Calculated properties

DFT-r2SCAN predicts that ZnGa4Al2 (P21/m) has a width of hyperbolic range of 0.00 eV and a mean interband ε2 from 800 to 2500 nm of 122. DFT-r2SCAN predicts that Ca1 Ga2 Zn2 (#139) has a width of hyperbolic range of 0.00 eV and a mean interband ε2 from 800 to 2500 nm of 18. DFT-r2SCAN gives CaIr (P63/mmc) a width of hyperbolic range of 0.93 eV and a mean interband ε2 from 800 to 2500 nm of 5.1. DFT-r2SCAN gives Ba2 Cu1 Pt4 Sn3 (#115) a width of hyperbolic range of 0.00 eV and a mean interband ε2 from 800 to 2500 nm of 30. DFT-r2SCAN gives Nb3AuC2 (P63/mmc) a width of hyperbolic range of 0.00 eV and a mean interband ε2 from 800 to 2500 nm of 50. DFT-r2SCAN predicts that ScHf3Zr2 (P-62m) has a width of hyperbolic range of 0.00 eV and a mean interband ε2 from 800 to 2500 nm of 39. r2SCAN+rVV10 predicts that Y6AsTe2Se3 (C2/m) has a width of hyperbolic range of 0.00 eV and a mean interband ε2 from 800 to 2500 nm of 28. DFT-r2SCAN gives Cu4 La1 Si3 (#123) a width of hyperbolic range of 0.00 eV and a mean interband ε2 from 800 to 2500 nm of 22. DFT-r2SCAN gives Al2 Ga6 Zn1 (#187) a width of hyperbolic range of 0.00 eV and a mean interband ε2 from 800 to 2500 nm of 100. DFT-r2SCAN predicts that As3 In1 Pd4 Sr2 (#115) has a width of hyperbolic range of 0.00 eV and a mean interband ε2 from 800 to 2500 nm of 30. DFT-r2SCAN gives Mg6In5Al (Immm) a width of hyperbolic range of 0.00 eV and a mean interband ε2 from 800 to 2500 nm of 20. DFT-r2SCAN predicts that Au2 Mg3 Rh1 (#123) has a width of hyperbolic range of 0.00 eV and a mean interband ε2 from 800 to 2500 nm of 47. DFT-r2SCAN gives MgAg3Zn4 (Immm) a width of hyperbolic range of 0.00 eV and a mean interband ε2 from 800 to 2500 nm of 18. DFT-r2SCAN predicts that Fe1 Nb1 Ta1 (#107) has a width of hyperbolic range of 0.00 eV and a mean interband ε2 from 800 to 2500 nm of 44. DFT-r2SCAN predicts that Ag1 Mg1 Zn3 (#11) has a width of hyperbolic range of 0.00 eV and a mean interband ε2 from 800 to 2500 nm of 56. DFT-r2SCAN gives Nb5Sn (Cmmm) a width of hyperbolic range of 0.00 eV and a mean interband ε2 from 800 to 2500 nm of 51. DFT-r2SCAN gives Sr2MgPd3Ge4 (P-4m2) a width of hyperbolic range of 0.00 eV and a mean interband ε2 from 800 to 2500 nm of 30. DFT-r2SCAN gives Al1 Bi1 Mg14 (#38) a width of hyperbolic range of 0.00 eV and a mean interband ε2 from 800 to 2500 nm of 85. DFT-r2SCAN gives Mg1 Pd6 Sb2 (#189) a width of hyperbolic range of 0.00 eV and a mean interband ε2 from 800 to 2500 nm of 39. DFT-r2SCAN predicts that Au1 In2 Mg6 (#189) has a width of hyperbolic range of 0.00 eV and a mean interband ε2 from 800 to 2500 nm of 51. r2SCAN+rVV10 predicts that Sn4SbAsTe2 (P2/m) has a width of hyperbolic range of 0.00 eV and a mean interband ε2 from 800 to 2500 nm of 28. DFT-r2SCAN gives Ba4 Mg1 (#139) a width of hyperbolic range of 0.00 eV and a mean interband ε2 from 800 to 2500 nm of 27. DFT-r2SCAN predicts that Ge1 Ni4 P2 Sr1 (#123) has a width of hyperbolic range of 0.00 eV and a mean interband ε2 from 800 to 2500 nm of 31. DFT-r2SCAN gives Ag1 Ba1 Cu1 (#119) a width of hyperbolic range of 0.00 eV and a mean interband ε2 from 800 to 2500 nm of 27.